Computed values

Compound & System & Method & Remark & Result \\
\hline
alpha-cristobalite SiO₂ (101) surface, single silanol coverage 4.9 /nm² & reaction O-WCl4* + SiH4 → O-WHCl3* + SiH3Cl (ligand swap with a co-reactant; following O-H* + WCl5 → O-WCl4* + HCl; the grafted W is bonded to one O and one OH of the surface), in-plane supercell area 1.63 nm² & transition-state theory on HSE06-D3(BJ)//r²SCAN+rVV10 & not checked against measurements & log10 k_ads→TS (k in s⁻¹) at 300 °C 5.6; log10 k_ads→TS (k in s⁻¹) at 400 °C 6.6 \\
Cl-covered Si(001)-2×1 & reaction P(SiH3)3(g) + Cl* → P(SiH3)2* + SiH3Cl(g) (exchange with a surface group; the two bonds swap partners) at a surface Ge atom next to Si, in-plane supercell area 2.36 nm² & transition-state theory on r²SCAN+rVV10 & not checked against measurements & log10 k_ads→TS (k in s⁻¹) at 800 °C 4.7 \\
otherwise H-covered Si(001)-2×1 with rebonded SB steps & reaction Si3H8(g) → Si2H5* + SiH3* (dissociative adsorption) at the two atoms of the upper terrace's last dimer (bare Si and bare Si), 4.73 nm² cell & transition-state theory on r²SCAN+rVV10 & this method missed its lab check on barriers & log10 k_ads→TS (k in s⁻¹) at 800 °C 9.9; log10 k_ads→TS (k in s⁻¹) at 1000 °C 10.3 \\